First-principles data

We ran DFT (r2SCAN) on tetragonal ThAl4C4 in I4/m, No. 87 and found that its mean sound velocity (Debye average) is 4.91 km/s, its fastest elastic wave speed in any crystal direction is 8.36 km/s, its min. single-crystal sound speed (all directions) is 4.00 km/s, its polycrystalline acoustic impedance is 43.0 MRayl and its κ_min (Cahill, 300 K) is 1.32 W/m·K.
When TiFeOs2Al2 in P-3m1 is calculated with DFT (r2SCAN), the atomic volume is 13.6 A^3/atom.
We ran DFT (r2SCAN) on cubic RaTaO3 in Pm-3m, No. 221 and found that its B_0 is 191 GPa.
When the orthorhombic Er2Pt9Ga3(110) surface in Cmcm, No. 63 is calculated with DFT (r2SCAN), the r²SCAN adsorption energy E_ads of molecularly adsorbed CO2 is -0.84 eV.